TiN (titanium(III) nitride) was studied in the RPA on formation and cohesion (on r2SCAN's orbitals) (remark: from hcp Ti), where its RPA formation energy equals -1.76 eV atom⁻¹. In the lab, it shows a formation enthalpy of -337.9 kJ/mol (fcc metal lattice, 298 K).

CaCoC (space group P42/mmc) was studied in the RPA on formation and cohesion (on r2SCAN's orbitals) (remark: from ferromagnetic hcp Co), where its RPA formation energy equals 0.17 eV atom⁻¹.

Within the RPA on formation and cohesion (on r2SCAN's orbitals), PtGaGe (space group F-43m) is found to have a RPA formation energy of -0.44 eV atom⁻¹ and an E_coh (RPA) of 4.50 eV atom⁻¹.

Within the RPA on formation and cohesion (on r2SCAN's orbitals), Nb4GaC2 (space group Cmcm) is found to have a RPA formation energy of -0.60 eV atom⁻¹ and an E_coh (RPA) of 7.00 eV atom⁻¹.

CrPd2Cu (space group P4/mmm) was studied in the RPA on formation and cohesion (on r2SCAN's orbitals), where its RPA formation energy equals -0.15 eV atom⁻¹ and its E_coh (RPA) equals 3.66 eV atom⁻¹.